Simulation summary

amorphous indium-gallium oxide (1:5 In:Ga), O atom (bonded to 2 In and 1 Ga; 2.63 Å from the defect) at interstitial H (charge -1; as H on metal; nearest metals Ga at 1.7 Å, In at 1.8 Å, Ga at 2.3 Å, In at 2.8 Å and Ga at 3.6 Å); HSE06 on r2SCAN geometries (remark: such values missed their lab check; a learned potential made the glass; usually not the lowest form at this charge); quadrupole coupling C_Q of ¹⁷O 4.48 MHz
surface reaction Ir(CH₂CHCH₂)(CO)₃_ads → Ir(CH₂CHCH)(CO)₃_ads + H_ads on Ir(111) with 3.1 × 10¹⁴ cm⁻² of preadsorbed CH₂CHCH₂, cell cross-section 1.61 nm^2; harmonic transition-state theory on rev-vdW-DF2 (remark: this method missed its lab check on clean surfaces' barriers; a bond is so stretched that an adsorbate may be little more than its pieces; a ligand is bound by another atom than usual; the barrier may be far too high, as the path may not begin at the reactant's lowest pose; may be too fast, as any rise to the separated fragments isn't counted); log10 of the forward rate constant in s⁻¹ (200 °C) 6.4; log10 of the forward rate constant in s⁻¹ (300 °C) 7.7; log10 of the forward rate constant in s⁻¹ (400 °C) 8.6
the gas-phase oxidative addition Pt(CH3)2(CO) + N2H4 → Pt(CH3)2(NH2)2(CO); transition-state theory with Eckart tunneling on PW6B95-D3(BJ)//ωB97X-D3(BJ) (remark: the same calculation in ωB97M-V missed its lab check on rates; spin-contaminated; may be far slower at low pressure); log10 of the rate constant in cm³ molecule⁻¹ s⁻¹ (100 °C, high-pressure limit) -34.5; log10 of the rate constant in cm³ molecule⁻¹ s⁻¹ (200 °C, high-pressure limit) -30.3; log10 of the rate constant in cm³ molecule⁻¹ s⁻¹ (300 °C, high-pressure limit) -27.5; log10 of the rate constant in cm³ molecule⁻¹ s⁻¹ (400 °C, high-pressure limit) -25.5
In–Sb bond oxidation in In(OH)₂(H₂O)-SbH₂ (InSb cluster model) by aqueous Br₂, multistep oxidation in 1 M etchant with 3 extra explicit solvent waters; r2SCAN-D4/SMD//B3LYP-D4 (remark: this method missed its lab check; the change with temperature is unreliable; the metal has fewer neighbors than in many solids, so may react far more easily than its film; the metal may hold too few waters; ωB97M-V's barriers on metals are below measured ones); log10 of the Eyring rate per bond in s⁻¹ (80 °C, 1 mol/L of etchant) 8.2
fluorinated bixbyite In2O3(111), with 3.4 F per nm², ligand transfer F* + SiCl2(CH3)2 → Cl* + SiFCl(CH3)2, which hands Cl to a top In atom (originally bonded to 3 O and 3 F), 1.78 nm² cell; RPBE//r2SCAN+rVV10 (remark: not checked against measurements; the reagent may bind far more strongly at the surface's O); adsorption energy before reaction (negative if bound) 0.37 eV
bare rutile GeO₂(110), ordered monolayer of the alcohol C18H38O (R-OH → RO* + H*, R = octadecyl, H* on a surface anion), areal density 4.2 nm⁻², 3-molecule supercell; rev-vdW-DF2 (remark: this kind of calculation missed its lab check; sensitive to the slab's thickness; such tilts were far too large; protons moved, so the layer isn't quite the equation's product); mean tilt of the tails from the surface normal 43.7 degrees
amorphous gallium-zinc oxide (1:5 Ga:Zn), O atom (bonded to 4 Zn; 3.84 Å from the defect) at interstitial H (charge +1; as a hydroxyl; nearest metals Zn at 2.3 Å, Zn at 2.5 Å, Zn at 2.5 Å, Zn at 2.6 Å and Zn at 2.7 Å); r2SCAN (remark: not checked against measurements; a learned potential made the glass; without the cell's charged background, about 0.2 eV higher per unit of positive charge; with the core hole its sign may differ); initial-state O 1s binding-energy shift (relative to its element's mean in the defect-free film) -0.01 eV; initial-state O 1s binding-energy shift (relative to the same atom without the defect) 0.11 eV
Pd2In (Pnma), averaged over orientations, single crystal with fully diffuse surfaces; PBEsol + a Boltzmann size-effect model (remark: not checked against measurements; its bulk resistivity comes from a calculation that missed its lab check); thin-film resistivity at 295 K (5 nm thick) 30.3 μΩ cm; thin-film resistivity at 295 K (10 nm thick) 22.6 μΩ cm; thin-film resistivity at 295 K (20 nm thick) 18.4 μΩ cm; thin-film resistivity at 295 K (50 nm thick) 15.8 μΩ cm